Simulation summary

Compound  Symmetry  Case  Theory  Remark  Result
anatase TiO2  I41/amd  Bi on Ti's site  r2SCAN with HSE06 band edges  -  trap level E<sub>t</sub> − E<sub>v</sub> (+/-) 2.45 eV; trap depth E<sub>c</sub> − E<sub>t</sub> (+/-) 1.19 eV
orthorhombic zinc germanium nitride  Pna2<sub>1</sub>  Al<sub>Zn</sub> center  HSE06 hybrid DFT  -  trap level E<sub>t</sub> − E<sub>v</sub> (+/0) 3.22 eV; trap depth E<sub>c</sub> − E<sub>t</sub> (+/0) 0.03 eV
KCuS  Pnma  Cu<sub>i</sub> center  r2SCAN+rVV10 with HSE06 band edges  -  trap level E<sub>t</sub> − E<sub>v</sub> (+/0) 2.11 eV; trap depth E<sub>c</sub> − E<sub>t</sub> (+/0) 0.83 eV; trap level E<sub>t</sub> − E<sub>v</sub> (0/-) 2.40 eV; trap depth E<sub>c</sub> − E<sub>t</sub> (0/-) 0.54 eV
beta-zinc pyrophosphate  C2/m  H<sub>i</sub> center  r2SCAN with HSE06 band edges  -  trap level E<sub>t</sub> − E<sub>v</sub> (+/-) 3.93 eV; trap depth E<sub>c</sub> − E<sub>t</sub> (+/-) 2.00 eV
magnesium oxide (MgO)  Fm-3m  (Na<sub>Mg</sub> + Na<sub>Mg</sub>) complex  PBE0  -  trap level E<sub>t</sub> − E<sub>v</sub> (0/-) 0.92 eV; trap level E<sub>t</sub> − E<sub>v</sub> (-/2-) 1.37 eV
CuPt-ordered Ga<sub>0.5</sub>Al<sub>0.5</sub>As  -  C<sub>As</sub> center, Wyckoff position 3a (0, 0, 0.12)  HSE06 hybrid DFT  -  trap level E<sub>t</sub> − E<sub>v</sub> (0/-) 0.04 eV; trap depth E<sub>c</sub> − E<sub>t</sub> (0/-) 1.67 eV
CaF2  Fm-3m  Na on Ca's site next to Y on Ca's site  r2SCAN meta-GGA  the host may rearrange around Na_Ca–Y_Ca(-2)  trap level E<sub>t</sub> − E<sub>v</sub> (0/2-) 8.08 eV
InSbS<sub>3</sub>  Pnma  Sn<sub>In</sub> center  HSE06 hybrid DFT  further charges may be stable  trap level E<sub>t</sub> − E<sub>v</sub> (+/-) 1.86 eV; trap depth E<sub>c</sub> − E<sub>t</sub> (+/-) 0.28 eV
MgMoTeO6  P21212  Mo vacancy  HSE06 hybrid DFT  -  trap level E<sub>t</sub> − E<sub>v</sub> (2-/6-) 2.82 eV; trap depth E<sub>c</sub> − E<sub>t</sub> (2-/6-) 1.37 eV
Ga<sub>2</sub>GeSe  I-42d  Mg<sub>Ga</sub> center  HSE06 hybrid DFT  further charges may be stable  trap level E<sub>t</sub> − E<sub>v</sub> (0/-) 0.49 eV; trap depth E<sub>c</sub> − E<sub>t</sub> (0/-) 0.71 eV
CuGaOS  P2<sub>1</sub>/c  Va<sub>O</sub> center  DD-RSH-CAM  -  trap level E<sub>t</sub> − E<sub>v</sub> (0/-) 1.91 eV; trap depth E<sub>c</sub> − E<sub>t</sub> (0/-) 0.20 eV
Pb<sub>6</sub>B<sub>10</sub>O<sub>21</sub>  P-1  Ge<sub>B</sub> center  HSE06 hybrid DFT  -  trap level E<sub>t</sub> − E<sub>v</sub> (+/-) 2.49 eV; trap depth E<sub>c</sub> − E<sub>t</sub> (+/-) 1.87 eV; trap level E<sub>t</sub> − E<sub>v</sub> (-/2-) 4.22 eV; trap depth E<sub>c</sub> − E<sub>t</sub> (-/2-) 0.14 eV; trap level E<sub>t</sub> − E<sub>v</sub> (2-/3-) 4.28 eV; trap depth E<sub>c</sub> − E<sub>t</sub> (2-/3-) 0.08 eV